DFT results

When the reaction Hf(MeCp)2Me(OMe) → C14H19HfO* + H* (by C-H scission; Hf(MeCp)2Me(OMe) = methoxo(methyl)bis(methylcyclopentadienyl)hafnium) at a full inhibitor layer of pyridine (bound by pyridine → pyridine*; 2.5 per nm²), less one molecule per cell, on bare Ru(0001) (1.57 nm² cell) is calculated with rev-vdW-DF2//r²SCAN+rVV10 (remark: not checked against measurements; an unconfirmed saddle), the ETS − E(separated reactants) is -0.89 eV, the ΔE‡ (from the adsorbed state) is 0.28 eV and the shift of the transition-state energy by the inhibitor, inhibited less uninhibited surface, each at its best site is 0.84 eV.
When the reaction MoCl5 → MoCl4* + Cl* at a full inhibitor layer of acetylacetone (enol) (bound by Hacac → C5H7O2* + ½ H2; 3.4 per nm²), less one molecule per cell, on bare TiN(100) (1.78 nm² cell) is calculated with optB88-vdW//r²SCAN+rVV10 (remark: not checked against measurements; an unconfirmed saddle), the ETS − E(separated reactants) is -2.62 eV, the ΔE‡ (from the adsorbed state) is 0.34 eV and the shift of the transition-state energy by the inhibitor, inhibited less uninhibited surface, each at its best site is 2.45 eV.
When the reaction O-H* + HfCpCl3 → O-Hf(C5H5)Cl2* + HCl (HfCpCl3 = trichloro(cyclopentadienyl)hafnium) at a full inhibitor layer of (dimethylamino)trimethylsilane (bound by SiMe3(NMe2) + H* → SiC3H9* + C2H7N; 2.5 per nm²), less one molecule per cell, on amorphous HfO2 with 6.7 OH per nm² (1.19 nm² cell) is calculated with rev-vdW-DF2//r²SCAN+rVV10 (remark: not checked against measurements; one patch of a glass that a learned potential made), the ETS − E(separated reactants) is 0.11 eV, the ΔE‡ (from the adsorbed state) is 1.07 eV, the shift of the transition-state energy by the inhibitor, inhibited less uninhibited surface, each at its best site is 1.06 eV, the ΔEr for forming the adsorbed products from the non-interacting reactants is -0.09 eV and the overall reaction energy, separated reactants to separated products is 0.02 eV.
When the reaction Si-O + NH3 → Si-NH2 + H-O of one molecule with one Si-O bond in a-SiO₂ (normal density, bond-switching model) (at one 1.61 Å bond picked as typical, with the attacked Si bonded to 4 O, and the leaving O to 2 Si at an angle of 146° to the bond) is calculated with r²SCAN on r²SCAN+rVV10 geometries (remark: barely checked against measurements; the glass is a bond-switching model; probably about 0.2 eV too low, to judge by coupled cluster on molecules), the TS energy (relative to the isolated molecule and bare glass) is 2.09 eV.
When the reaction [C6H4N3]H* + HfCl4 → [C6H4N3]HfCl3* + HCl at a full inhibitor layer of benzotriazole (bound by benzotriazole → C6H5N3*; 2.0 per nm²) on clean W(110) surface (1.48 nm² cell) is calculated with r²SCAN+rVV10 (remark: not checked against measurements; an unconfirmed saddle), the ETS − E(separated reactants) is 0.09 eV and the ΔE‡ (from the adsorbed state) is 1.52 eV.
When the reaction MoO2Cl2 → MoOCl2* + O* at a full inhibitor layer of trichloro(propyl)silane (bound by Si(nPr)Cl3 → SiC3H7* + 3 Cl*; 2.0 per nm²) on bare Mo(110) (1.54 nm² cell) is calculated with rev-vdW-DF2//r²SCAN+rVV10 (remark: not checked against measurements; its electronic state is in doubt; the inhibitors move aside, over an unknown barrier), the ETS − E(separated reactants) is -1.16 eV and the shift of the transition-state energy by the inhibitor, inhibited less uninhibited surface, each at its best site is 3.48 eV.
When the reaction [C2H3O2]* + HfI4 → I* + [C2H3O2]HfI3 at a full inhibitor layer of acetic acid (bound by AcOH + NH2* → C2H3O2* + NH3; 4.3 per nm²), less one molecule per cell, on amorphous Si3N4 with 4.3 NH2 and 4.3 NH per nm² (1.16 nm² cell) is calculated with optB88-vdW//r²SCAN+rVV10 (remark: not checked against measurements; its edge-sharing tetrahedra may be unusually reactive; one patch of a glass that a learned potential made; the slab has a lower form), the ETS − E(separated reactants) is 0.61 eV, the ΔE‡ (from the adsorbed state) is 2.38 eV, the ΔEr for forming the adsorbed products from the non-interacting reactants is -0.90 eV and the overall reaction energy, separated reactants to separated products is 0.17 eV.
When the reaction P=O + NH3 → P(NH2)-OH of one molecule with one P=O bond in BPSG (Si₂₈B₆P₄O₇₅ model, Si:B:P = 14:3:2) (at one 1.45 Å bond picked as typical, with the attacked P bonded to O at 1.45, O at 1.56, O at 1.57 and O at 1.58 Å, and the double bond's O to 1 P) is calculated with r²SCAN on r²SCAN+rVV10 geometries (remark: barely checked against measurements; the glass is a bond-switching model; probably about 0.2 eV too low, to judge by coupled cluster on molecules), the TS energy (relative to the isolated molecule and bare glass) is 1.55 eV and the activation energy Ea from the lowest-energy pre-reaction state at the bond is 1.73 eV.
When the reaction O-H* + HfCpCl3 → O-HfCl3* + CpH (HfCpCl3 = trichloro(cyclopentadienyl)hafnium) on amorphous Al2O3 with 7.2 OH per nm² (1.11 nm² cell) is calculated with optB88-vdW//r²SCAN+rVV10 (remark: r2SCAN+rVV10 missed its lab check on barriers; a higher saddle may lie on the way; one patch of a glass that a learned potential made; other bonds change too; the slab has a lower form), the ETS − E(separated reactants) is -0.72 eV.
We ran r²SCAN+rVV10 on the reaction HfCl4 → HfCl4* (between the inhibitors) at a full inhibitor layer of trimethoxy(propyl)silane (bound by Si(nPr)(OMe)3 + H* → SiC5H13O2* + CH4O; 2.0 per nm²) on amorphous TiO2 with 4.1 OH per nm² (1.46 nm² cell) (remark: not checked against measurements; one patch of a glass that a learned potential made; the top may be a constrained point on the way into the layer) and found that its ETS − E(separated reactants) is -0.55 eV and its ΔE‡ (from the adsorbed state) is 0.96 eV.
When the reaction Hf(NMe2)4 → Hf(NMe2)3* + NMe2* (Hf(NMe2)4 = tetrakis(dimethylamido)hafnium) at a full inhibitor layer of HCOOH (bound by HCOOH → CHO2* + ½ H2; 6.7 per nm²) on bare Cu(111) (1.48 nm² cell) is calculated with optB88-vdW//r²SCAN+rVV10 (remark: not checked against measurements; a lower path may exist; the inhibitors move aside, over an unknown barrier), the ETS − E(separated reactants) is -0.43 eV and the ΔE‡ (from the adsorbed state) is 0.72 eV.
When the reaction Si-O + NH3 → Si-NH2 + H-O of one molecule with one Si-O bond in a-SiOₓ (x = 1.75, Si₄₀O₇₀ model) (lowest found in a search over such bonds) is calculated with r²SCAN on r²SCAN+rVV10 geometries (remark: barely checked against measurements; the glass is a bond-switching model; probably about 0.2 eV too low, to judge by coupled cluster on molecules), the TS energy (relative to the isolated molecule and bare glass) is 0.61 eV.
When the reaction Hf(NMe2)4 → C8H23HfN4* + H* (by C-H scission; Hf(NMe2)4 = tetrakis(dimethylamido)hafnium) at a full inhibitor layer of aniline (bound by aniline → C6H6N* + ½ H2; 2.0 per nm²), less one molecule per cell, on clean Co(0001) surface (1.47 nm² cell) is calculated with optB88-vdW//r²SCAN+rVV10 (remark: not checked against measurements), the ETS − E(separated reactants) is -0.68 eV and the ΔE‡ (from the adsorbed state) is 0.66 eV.
We ran rev-vdW-DF2 on r²SCAN+rVV10 geometries on the reaction Si-N + H2O → Si-OH + H-N of one molecule with one Si-N bond in amorphous Si₂₈B₂₄N₅₄C₈H₁₀ cell representing SiBCN with 8 at.% H (at one 1.72 Å bond picked as typical, with the attacked Si bonded to 3 N and 1 C, and the leaving N to 1 B and 2 Si at angles of 108° and 117° to the bond) (remark: barely checked against measurements; the glass is a bond-switching model; other bonds change too; this glass's gap and easiest reactions may be those of defects; probably about 0.2 eV too low, to judge by coupled cluster on molecules; the attacked bond doesn't fully break) and found that its TS energy (relative to the isolated molecule and bare glass) is 2.98 eV.